Relaxed structures from a DFT study of an As dangling bond (backed by two Ga and one In) near the interface of Al2O3 on In0.5Ga0.5As(110)

They can include metastable forms and reference structures, such as a clean host or a free molecule. Learned potentials proposed many of the starting structures, and made any amorphous part.

A reaction's end (Al60As54Ga30H4In24O90), relaxed in r2SCAN:
262
Lattice="11.849 0 0 0 12.4576 0 0.4713 -0.3127 30.4117" pbc="T T T"
As 1.658 4.134 0.127
As 1.628 8.241 0.171
As 7.356 8.269 0.174
As 1.637 12.447 0.299
As 7.814 4.151 0.43
Ga 3.096 6.202 0.474
Ga 9.067 1.907 0.65
Ga 8.892 6.463 0.663
Ga 8.933 10.034 0.728
Ga 2.738 10.306 0.798
As 7.722 12.286 0.792
Ga 2.77 2.106 0.85
H 8.527 12.299 2.076
In 0.229 4.135 2.341
In 0.279 8.228 2.427
In 6.118 4.175 2.497
In 6.058 8.219 2.462
In 0.174 12.365 2.487
As 10.491 2.037 2.624
As 4.459 2.126 2.615
As 4.434 6.172 2.571
As 10.443 6.206 2.551
As 10.45 10.249 2.635
As 4.405 10.265 2.594
In 5.845 12.405 2.695
Ga 9.009 2.024 4.646
As 1.696 4.124 4.565
As 7.67 4.111 4.614
Ga 9.044 6.19 4.63
As 1.744 8.224 4.61
As 7.64 8.245 4.577
As 1.734 12.403 4.615
Ga 3.068 2.06 4.687
Ga 3.129 6.16 4.652
Ga 3.075 10.312 4.682
Ga 9.001 10.318 4.653
As 7.61 12.406 4.663
In 0.13 -0.047 6.69
As 4.449 2.035 6.747
As 10.372 2.019 6.715
In 0.12 4.099 6.665
In 6.072 4.099 6.711
As 4.463 6.163 6.722
As 10.374 6.175 6.715
In 0.119 8.249 6.668
In 6.064 8.238 6.684
As 4.471 10.322 6.712
As 10.375 10.334 6.702
In 6.05 -0.042 6.772
As 1.719 -0.051 8.776
As 7.654 -0.046 8.834
Ga 3.071 2.037 8.818
Ga 9.023 2.026 8.806
As 1.698 4.103 8.771
As 7.656 4.094 8.805
Ga 3.072 6.175 8.766
Ga 9.021 6.174 8.801
As 7.662 8.249 8.768
As 1.709 8.254 8.755
Ga 3.083 10.325 8.757
Ga 9.017 10.335 8.771
As 4.458 6.164 10.808
In 6.056 8.233 10.843
As 4.481 10.322 10.785
As 10.363 10.332 10.835
In 6.038 -0.032 10.908
In 11.977 -0.049 10.864
As 4.435 2.028 10.899
As 10.369 2.026 10.891
In 6.053 4.09 10.889
In 11.982 4.089 10.885
As 10.382 6.169 10.884
In 11.976 8.258 10.854
Ga 8.916 10.353 12.844
As 1.761 -0.087 12.924
Ga 3.113 6.171 12.866
As 7.616 8.229 12.948
As 1.759 8.256 12.903
Ga 3.16 10.321 12.853
As 7.589 -0.012 13.011
Ga 3.114 2.005 13.012
Ga 8.983 2.031 12.967
As 1.764 4.092 12.95
As 7.608 4.11 13.009
Ga 8.999 6.171 12.955
In 11.854 -0.113 14.864
In 11.947 8.326 14.939
As 10.265 10.291 14.853
As 4.574 10.391 14.867
As 10.454 2.047 14.975
In 12.043 4.1 15.041
As 4.38 6.164 14.977
As 10.433 6.172 14.995
In 6.003 8.216 15.036
In 6.004 4.085 15.125
As 4.452 1.998 15.153
In 6.232 -0.007 15.306
Ga 2.616 6.461 16.687
Ga 3.026 10.323 16.735
As 1.607 -0.085 16.924
Ga 8.918 10.27 16.919
Ga 2.8 2.035 17.017
As 7.919 3.84 16.985
Ga 9.017 6.03 17.006
As 1.386 8.494 17.146
As 7.571 8.067 17.166
Ga 9.588 1.778 17.3
As 1.501 4.265 17.323
As 7.809 -0.015 17.439
H 3.993 10.45 17.982
H 7.161 3.987 18.29
O 3.586 6.634 18.328
O 10.327 9.982 18.281
O 10.812 2.812 18.452
O 3.4 1.441 18.9
O 9.974 5.538 18.857
O 10.463 0.478 19.036
O 4.977 4.055 19.139
Al 11.338 4.428 19.089
Al 10.978 11.337 19.2
Al 2.101 0.134 19.288
Al 3.785 5.273 19.4
Al 3.858 7.837 19.582
Al 7.035 8.431 19.612
O 5.158 9.016 19.576
Al 9.735 9.093 19.717
O 8.043 9.862 19.68
O 0.785 11.173 19.731
O 8.758 7.651 19.877
Al 11.164 1.813 19.962
Al 4.02 2.672 19.995
O 6.261 11.553 20.068
O 2.772 4.072 20.238
O 1.104 1.354 20.274
Al 8.997 6.017 20.253
Al 4.849 10.602 20.327
O 3.193 11.272 20.252
O 5.932 2.286 20.415
Al 6.24 4.003 20.395
O 0.708 5.693 20.417
O 2.293 8.357 20.353
O 7.344 5.376 20.538
O 4.513 6.487 20.528
Al 1.878 10.1 20.538
O 10.94 3.597 20.739
O 11.281 8.533 20.662
Al 6.309 0.662 20.762
O 10.063 10.735 20.759
Al 8.094 11.186 20.762
Al 0.782 7.386 20.899
O 8.041 0.513 21.11
O 6.689 7.935 21.389
Al 1.655 4.603 21.499
Al 5.932 6.308 21.609
O 10.665 1.181 21.691
O 3.545 2.134 21.682
Al 1.854 1.774 21.803
O 5.442 4.486 21.921
O 9.822 5.92 21.875
Al 11.169 9.942 21.971
O 5.238 0.4 22.083
O 4.968 10.172 22.103
Al 9.006 1.394 22.234
Al 10.208 4.187 22.247
O 1.179 9.957 22.155
O 7.751 10.47 22.393
O 1.134 3.189 22.532
Al 6.447 9.242 22.545
O 8.739 3.129 22.609
O 2.617 5.429 22.723
O 0.562 7.072 22.713
O 1.413 0.487 22.967
Al 4.817 1.961 23.003
Al 10.621 7.142 23.005
Al 11.464 0.41 23.063
O 5.191 6.583 23.179
O 10.409 8.87 23.176
Al 4.75 11.591 23.239
Al 4.317 5.017 23.343
O 11.025 11.231 23.298
O 8.93 0.423 23.716
O 11.125 4.375 23.731
Al 1.956 9.654 23.717
O 2.884 8.172 23.827
O 6.445 1.953 23.896
Al 1.955 6.611 23.919
Al 7.947 11.369 23.948
Al 7.59 3.289 24.112
O 4.269 3.406 24.055
O 3.2 10.882 24.139
O 4.085 0.722 24.167
O 6.127 8.729 24.181
O 6.249 11.671 24.194
Al 0.462 2.984 24.314
O 11.176 1.546 24.376
Al 4.52 7.642 24.407
Al 2.341 0.555 24.496
O 10.12 6.707 24.629
Al 10.705 10.025 24.597
O 6.926 4.748 24.652
O 3.589 6.02 24.916
O 0.686 9.668 24.911
O 2.057 2.228 24.97
O 8.851 10.255 24.957
Al 9.499 1.264 25.235
Al 5.995 0.65 25.282
Al 11.226 5.328 25.272
O 8.817 2.907 25.351
O 0.899 6.391 25.395
Al 3.688 2.783 25.591
O 12.084 3.833 25.873
Al 6.546 8.509 25.9
O 2.048 -0.211 26.049
O 7.714 0.455 25.967
Al 3.321 11.018 25.978
O 7.517 7.011 26.072
O 4.813 8.175 26.13
Al 9.268 7.03 26.162
O 5.018 1.801 26.346
Al 6.847 5.309 26.283
O 4.928 11.466 26.314
O 10.764 10.319 26.369
Al 3.774 5.605 26.648
O 2.986 3.982 26.75
O 10.188 5.643 26.769
O 2.514 9.703 26.827
Al 0.646 9.944 26.768
Al 8.976 10.096 26.788
O 10.082 1.406 26.885
O 7.128 9.818 26.929
O 5.369 5.431 27.075
Al 1.175 6.817 27.144
Al 8.98 3.047 27.155
Al 1.317 3.666 27.274
O 9.445 8.369 27.29
O 2.893 6.958 27.437
O 7.73 4.309 27.481
Al 3.73 8.561 27.525
O 12.141 8.275 27.582
Al 7.917 0.337 27.734
Al 5.751 10.733 27.701
Al 1.756 0.312 27.832
O 0.94 1.966 27.825
O 0.734 5.273 27.956
O 0.492 11.451 27.963
O 9.071 11.461 27.985
Al 4.962 1.215 28.093
O 3.393 0.556 28.244
Al 11.082 1.848 28.247
O 6.279 -0.123 28.308
O 8.032 1.99 28.273
O 10.4 3.499 28.317
Al 10.849 5.204 28.358
O 4.729 9.582 28.491
Al 10.661 8.25 28.626
Al 10.72 11.476 28.792
Al 6.947 3.326 28.856
O 5.424 2.578 29.036
O 10.508 6.603 29.357
O 10.696 0.703 29.509
O 10.583 9.808 29.495
H 4.642 5.899 29.742

A reaction's end (Al60As54Ga30H4In24O90), relaxed in r2SCAN:
262
Lattice="11.849 0 0 0 12.4576 0 0.4713 -0.3127 30.4117" pbc="T T T"
As 1.698 4.122 0.141
As 1.671 8.249 0.187
As 7.381 8.283 0.205
As 1.671 12.444 0.305
As 7.833 4.125 0.448
Ga 3.127 6.198 0.491
Ga 9.069 1.864 0.71
Ga 8.904 6.459 0.679
Ga 8.939 10.067 0.779
Ga 2.78 10.313 0.823
As 7.725 12.269 0.825
Ga 2.816 2.095 0.869
In 0.248 4.124 2.342
In 0.291 8.233 2.425
In 6.141 4.16 2.516
In 6.078 8.216 2.488
In 0.22 12.362 2.503
As 10.515 2.015 2.65
As 4.513 2.09 2.633
As 4.463 6.164 2.587
As 10.466 6.2 2.558
As 4.454 10.282 2.618
As 10.472 10.27 2.658
In 5.951 12.392 2.767
As 1.723 4.109 4.568
As 7.701 4.104 4.63
Ga 9.073 6.183 4.644
As 1.764 8.221 4.609
As 7.672 8.239 4.594
As 1.769 12.396 4.634
Ga 9.054 2.028 4.68
Ga 3.105 2.051 4.694
Ga 3.146 6.152 4.659
Ga 3.105 10.304 4.692
Ga 9.048 10.301 4.686
As 7.693 12.398 4.713
In 0.16 -0.054 6.704
As 10.41 2.018 6.744
In 0.157 4.095 6.676
In 6.098 4.095 6.723
As 4.485 6.157 6.729
As 10.406 6.166 6.727
In 0.156 8.237 6.68
In 6.091 8.228 6.696
As 4.499 10.314 6.723
As 10.415 10.321 6.731
In 6.078 -0.05 6.784
As 4.479 2.029 6.758
As 1.748 -0.056 8.789
As 7.68 -0.051 8.848
Ga 3.1 2.031 8.828
Ga 9.047 2.021 8.824
As 1.73 4.098 8.784
As 7.681 4.09 8.817
Ga 3.102 6.169 8.778
Ga 9.048 6.168 8.812
As 1.74 8.247 8.768
As 7.688 8.242 8.78
Ga 3.111 10.321 8.768
Ga 9.042 10.328 8.788
As 4.483 6.161 10.821
As 4.505 10.319 10.796
As 10.387 10.33 10.849
In 12 -0.051 10.872
In 6.061 -0.035 10.919
As 4.459 2.026 10.91
As 10.392 2.025 10.906
In 6.078 4.087 10.901
In 12.005 4.086 10.892
As 10.406 6.166 10.895
In 6.08 8.23 10.853
In 12 8.255 10.862
As 1.781 -0.086 12.932
Ga 3.132 6.172 12.874
As 1.779 8.257 12.912
Ga 3.179 10.322 12.86
Ga 8.936 10.355 12.853
As 7.612 -0.01 13.021
Ga 3.133 2.007 13.02
Ga 9.004 2.034 12.98
As 1.784 4.092 12.959
As 7.63 4.112 13.021
Ga 9.021 6.173 12.965
As 7.639 8.231 12.957
In 11.87 -0.108 14.868
In 11.965 8.335 14.947
As 10.281 10.297 14.863
As 4.595 10.397 14.871
As 10.472 2.052 14.986
In 12.06 4.106 15.047
As 4.397 6.169 14.984
As 10.452 6.179 15.006
In 6.02 8.22 15.04
In 6.021 4.091 15.133
As 4.469 2.005 15.16
In 6.247 0 15.311
Ga 2.63 6.474 16.689
Ga 3.05 10.34 16.74
As 1.624 -0.074 16.924
Ga 8.925 10.279 16.922
Ga 2.813 2.046 17.02
As 7.934 3.847 16.993
Ga 9.029 6.038 17.014
As 7.581 8.074 17.171
As 1.409 8.512 17.152
Ga 9.604 1.782 17.309
As 1.516 4.278 17.329
As 7.819 -0.006 17.444
H 4.02 10.48 17.985
H 7.175 3.994 18.298
O 3.597 6.646 18.331
O 10.331 9.992 18.285
O 10.824 2.83 18.457
O 3.406 1.452 18.904
O 9.98 5.553 18.864
O 10.471 0.494 19.03
O 4.979 4.067 19.141
Al 11.348 4.447 19.098
Al 10.978 11.35 19.202
Al 2.104 0.146 19.289
Al 3.786 5.285 19.402
Al 3.859 7.847 19.587
Al 7.036 8.441 19.616
O 5.159 9.025 19.579
Al 9.736 9.104 19.719
O 8.043 9.872 19.681
O 0.786 11.187 19.73
O 8.759 7.662 19.884
Al 11.171 1.829 19.963
Al 4.021 2.685 19.997
O 6.262 11.563 20.068
O 2.773 4.085 20.241
O 1.107 1.368 20.273
Al 8.998 6.028 20.258
Al 4.848 10.612 20.325
O 3.192 11.28 20.252
O 5.933 2.299 20.419
Al 6.242 4.016 20.396
O 0.706 5.704 20.418
O 2.292 8.366 20.358
O 7.344 5.388 20.541
O 4.511 6.497 20.535
Al 1.875 10.11 20.536
O 10.945 3.61 20.746
O 11.28 8.544 20.663
Al 6.308 0.673 20.759
O 10.063 10.749 20.76
Al 8.092 11.197 20.762
Al 0.781 7.397 20.904
O 8.04 0.525 21.106
O 6.688 7.946 21.393
Al 1.654 4.614 21.502
Al 5.932 6.319 21.613
O 10.667 1.192 21.688
O 3.543 2.147 21.681
Al 1.853 1.786 21.804
O 5.442 4.496 21.923
O 9.821 5.932 21.881
Al 11.165 9.953 21.972
O 5.234 0.411 22.078
O 4.967 10.183 22.103
Al 9.007 1.407 22.228
O 1.173 9.965 22.152
Al 10.209 4.199 22.25
O 7.752 10.482 22.394
O 1.134 3.201 22.535
Al 6.446 9.254 22.548
O 8.741 3.141 22.609
O 2.613 5.443 22.725
O 0.559 7.082 22.718
O 1.408 0.498 22.963
Al 4.815 1.974 22.997
Al 10.618 7.152 23.012
Al 11.46 0.42 23.062
O 5.19 6.591 23.184
O 10.404 8.88 23.176
Al 4.747 11.603 23.237
Al 4.313 5.028 23.342
O 11.027 11.24 23.301
O 8.935 0.436 23.709
O 11.125 4.388 23.735
Al 1.947 9.661 23.713
O 2.881 8.182 23.83
O 6.445 1.968 23.888
Al 1.952 6.62 23.926
Al 7.949 11.385 23.949
Al 7.592 3.302 24.111
O 4.264 3.417 24.051
O 3.184 10.899 24.128
O 4.084 0.734 24.162
O 6.123 8.738 24.183
O 6.249 11.686 24.186
Al 0.462 2.994 24.315
O 11.175 1.557 24.375
Al 4.515 7.651 24.409
Al 2.339 0.558 24.489
O 10.118 6.718 24.637
Al 10.704 10.033 24.598
O 6.926 4.756 24.658
O 3.582 6.028 24.918
O 0.681 9.669 24.913
O 2.053 2.232 24.969
O 8.851 10.268 24.957
Al 9.5 1.277 25.231
Al 5.995 0.67 25.265
Al 11.224 5.337 25.278
O 8.818 2.92 25.352
O 0.895 6.401 25.404
Al 3.681 2.794 25.585
O 7.72 0.468 25.945
O 12.083 3.841 25.875
Al 6.542 8.511 25.899
O 2.031 -0.208 26.04
Al 3.301 11.018 25.967
O 7.515 7.016 26.078
O 4.809 8.178 26.132
Al 9.265 7.037 26.171
O 5.017 1.817 26.333
Al 6.843 5.314 26.291
O 4.908 11.456 26.286
O 10.762 10.318 26.372
Al 3.767 5.611 26.649
O 2.98 3.987 26.75
O 10.186 5.649 26.775
O 2.505 9.703 26.827
Al 0.64 9.943 26.774
Al 8.972 10.1 26.786
O 10.076 1.411 26.888
O 7.124 9.825 26.919
O 5.362 5.435 27.076
Al 8.977 3.057 27.156
Al 1.169 6.822 27.156
Al 1.31 3.668 27.279
O 9.438 8.376 27.3
O 2.889 6.963 27.443
O 7.726 4.316 27.493
Al 3.726 8.567 27.529
O 12.134 8.28 27.6
Al 7.921 0.347 27.708
Al 5.737 10.739 27.669
Al 1.745 0.321 27.82
O 0.925 1.972 27.832
O 0.731 5.275 27.966
O 0.488 11.455 27.967
O 9.067 11.468 27.977
Al 4.95 1.235 28.074
O 6.26 -0.104 28.243
O 3.383 0.575 28.223
Al 11.067 1.85 28.261
O 8.027 1.993 28.267
O 10.394 3.504 28.322
Al 10.844 5.209 28.365
O 4.729 9.594 28.484
Al 10.648 8.261 28.644
Al 10.715 11.478 28.794
Al 6.952 3.324 28.869
O 5.426 2.578 29.04
O 10.507 6.607 29.366
O 10.683 0.697 29.519
O 10.573 9.821 29.513
H 4.672 5.895 29.757
H 7.286 12.001 30.044

A reaction's end (Al60As54Ga30H4In24O90), relaxed in r2SCAN:
262
Lattice="11.849 0 0 0 12.4576 0 0.4713 -0.3127 30.4117" pbc="T T T"
As 1.692 4.234 0.15
As 1.656 8.389 0.166
As 7.392 8.494 0.184
As 1.66 0.143 0.305
As 7.652 0.129 0.398
As 7.653 4.36 0.496
Ga 3.098 6.337 0.484
Ga 8.866 6.634 0.687
Ga 8.901 10.376 0.704
Ga 2.765 10.455 0.816
Ga 2.836 2.227 0.884
Ga 8.646 2.215 1.217
In 0.245 4.301 2.352
In 0.256 8.394 2.395
In 6.068 8.382 2.45
In 0.162 0.065 2.475
In 6.078 0.085 2.537
As 4.518 2.189 2.645
In 6.004 4.346 2.593
As 4.397 6.37 2.602
As 10.436 6.352 2.553
As 10.445 10.427 2.604
As 4.478 10.472 2.576
As 10.495 2.22 2.74
As 1.73 0.089 4.608
As 7.669 0.074 4.637
As 7.669 4.245 4.638
As 1.726 4.251 4.568
Ga 9.046 6.323 4.642
As 1.738 8.394 4.584
As 7.654 8.382 4.57
Ga 9.039 10.447 4.644
Ga 3.094 2.172 4.69
Ga 3.104 6.323 4.675
Ga 3.104 10.474 4.652
Ga 9.027 2.162 4.755
In 0.143 0.059 6.693
In 6.066 0.068 6.721
In 0.147 4.219 6.666
In 6.069 4.224 6.728
As 4.464 6.292 6.73
As 10.396 6.291 6.715
In 0.138 8.375 6.662
In 6.077 8.359 6.674
As 4.477 10.441 6.7
As 10.386 10.446 6.71
As 4.464 2.146 6.754
As 10.402 2.14 6.786
As 1.731 0.043 8.78
As 7.653 0.05 8.812
Ga 3.086 2.128 8.822
Ga 9.023 2.121 8.839
As 1.718 4.199 8.776
As 7.663 4.195 8.816
Ga 3.083 6.276 8.776
Ga 9.035 6.271 8.801
As 7.671 8.345 8.764
As 1.718 8.353 8.757
Ga 3.096 10.422 8.753
Ga 9.021 10.433 8.773
As 4.465 6.243 10.818
In 6.067 8.307 10.84
As 4.491 10.396 10.783
As 10.366 10.409 10.84
In 6.049 0.039 10.895
In 11.984 0.024 10.864
As 4.447 2.101 10.906
As 10.377 2.101 10.907
In 6.059 4.169 10.897
In 11.991 4.164 10.882
As 10.393 6.245 10.887
In 11.982 8.338 10.854
Ga 3.168 10.377 12.849
As 1.765 -0.035 12.926
As 1.773 4.144 12.948
Ga 3.113 6.229 12.868
As 1.763 8.316 12.907
As 7.625 8.281 12.947
Ga 8.922 10.407 12.852
As 7.595 0.041 13.008
Ga 3.121 2.055 13.014
Ga 8.985 2.085 12.967
As 7.616 4.167 13.015
Ga 9.012 6.227 12.959
In 11.854 -0.085 14.864
As 10.264 10.322 14.87
As 4.59 10.427 14.859
As 10.459 2.081 14.961
In 12.049 4.131 15.034
As 4.375 6.198 14.98
As 10.453 6.213 15
In 6.006 8.245 15.029
In 11.966 8.374 14.958
In 5.992 4.118 15.113
As 4.452 2.022 15.159
In 6.245 0.026 15.309
Ga 2.61 6.463 16.694
Ga 3.063 10.351 16.741
As 1.601 -0.091 16.923
Ga 8.92 10.275 16.941
Ga 2.795 2.021 17.021
As 7.909 3.868 16.97
Ga 9.027 6.046 16.999
As 7.569 8.074 17.16
As 1.422 8.521 17.162
Ga 9.555 1.821 17.257
As 1.494 4.255 17.326
As 7.816 0.006 17.452
H 4.045 10.516 17.976
H 7.166 4.005 18.284
O 3.576 6.597 18.336
O 10.321 9.942 18.304
O 10.799 2.766 18.447
O 3.395 1.399 18.899
O 9.973 5.504 18.859
O 10.447 0.422 19.079
O 4.97 4.011 19.135
Al 11.327 4.383 19.082
Al 10.972 11.291 19.232
Al 2.093 0.092 19.288
Al 3.773 5.226 19.395
Al 3.843 7.79 19.598
Al 7.025 8.391 19.611
O 5.142 8.97 19.578
Al 9.727 9.042 19.732
O 8.04 9.816 19.692
O 0.785 11.127 19.736
O 8.743 7.601 19.874
Al 11.15 1.765 19.964
Al 4.016 2.625 19.994
O 6.264 11.501 20.065
O 2.767 4.021 20.236
O 1.095 1.312 20.27
Al 8.994 5.97 20.257
Al 4.843 10.561 20.324
O 3.185 11.225 20.265
O 5.933 2.239 20.405
Al 6.236 3.956 20.386
O 0.703 5.647 20.427
O 2.28 8.311 20.377
O 7.34 5.327 20.539
O 4.503 6.435 20.531
Al 1.868 10.057 20.555
Al 6.314 0.615 20.746
O 10.929 3.55 20.734
O 11.255 8.469 20.698
O 10.058 10.679 20.792
Al 8.093 11.135 20.777
Al 0.771 7.335 20.919
O 8.038 0.458 21.123
O 6.677 7.884 21.387
Al 1.648 4.547 21.496
Al 5.925 6.255 21.605
O 10.659 1.141 21.71
O 3.541 2.078 21.676
Al 1.847 1.722 21.798
O 5.437 4.431 21.915
O 9.816 5.871 21.882
Al 11.148 9.883 22.01
O 5.249 0.351 22.073
O 4.974 10.128 22.102
Al 8.999 1.348 22.245
Al 10.205 4.136 22.248
O 1.154 9.903 22.169
O 7.76 10.397 22.405
O 1.127 3.135 22.529
Al 6.436 9.184 22.548
O 8.734 3.083 22.615
O 2.61 5.374 22.718
O 0.552 7.018 22.732
O 1.399 0.434 22.959
Al 4.821 1.905 22.994
Al 10.612 7.09 23.021
Al 11.453 0.363 23.077
O 5.181 6.525 23.175
O 10.408 8.819 23.235
Al 4.76 11.548 23.238
Al 4.31 4.955 23.333
O 11.021 11.183 23.339
O 8.918 0.372 23.725
O 11.123 4.307 23.734
Al 1.936 9.59 23.724
O 2.862 8.108 23.843
O 6.449 1.904 23.893
Al 1.943 6.538 23.924
Al 7.961 11.31 23.942
O 4.264 3.346 24.042
O 4.084 0.664 24.146
Al 7.588 3.243 24.116
O 3.182 10.823 24.106
O 6.109 8.671 24.184
O 6.272 11.636 24.188
Al 0.451 2.915 24.315
O 11.159 1.487 24.394
Al 4.5 7.57 24.405
Al 2.345 0.499 24.475
O 10.107 6.615 24.633
O 6.904 4.691 24.66
Al 10.713 9.999 24.656
O 3.579 5.946 24.913
O 0.657 9.604 24.936
O 2.052 2.17 24.956
O 8.893 10.233 24.986
Al 6.025 0.611 25.288
Al 9.451 1.207 25.258
Al 11.217 5.245 25.279
O 8.811 2.871 25.364
O 0.891 6.307 25.4
Al 3.682 2.722 25.575
O 12.072 3.753 25.884
Al 6.52 8.409 25.896
Al 3.324 10.946 25.937
O 2.078 -0.262 26.026
O 7.721 0.446 26.009
O 7.506 6.93 26.073
O 4.81 8.044 26.134
Al 9.254 6.929 26.157
O 5.015 1.754 26.329
Al 6.832 5.236 26.295
O 4.929 11.367 26.254
O 10.791 10.324 26.512
Al 3.773 5.533 26.645
O 2.98 3.914 26.741
O 2.558 9.58 26.746
O 10.18 5.552 26.782
Al 0.732 9.813 26.772
Al 8.89 10.003 26.787
O 10.088 1.362 26.888
O 7.087 9.725 26.907
O 5.358 5.332 27.096
Al 1.173 6.721 27.147
Al 8.974 3.005 27.17
O 9.448 8.3 27.236
Al 1.319 3.598 27.273
O 7.743 4.283 27.506
O 2.886 6.869 27.451
Al 3.74 8.466 27.527
O 12.141 8.181 27.57
Al 5.718 10.677 27.67
Al 1.804 0.236 27.826
Al 7.881 0.29 27.824
O 0.959 1.893 27.829
O 0.68 11.284 27.925
O 9.016 11.385 27.906
O 0.719 5.194 27.966
Al 4.965 1.19 28.081
O 6.212 -0.166 28.237
O 3.428 0.485 28.222
Al 11.102 1.792 28.217
O 8.026 1.974 28.29
O 10.4 3.419 28.372
Al 10.836 5.133 28.385
Al 10.782 11.213 28.358
O 4.717 9.521 28.47
Al 10.64 8.189 28.613
Al 6.939 3.303 28.879
O 5.416 2.547 29.038
O 10.877 0.384 29.284
O 10.48 6.554 29.352
O 10.573 9.767 29.401
H 4.661 6.023 29.767
H 10.167 0.396 29.973
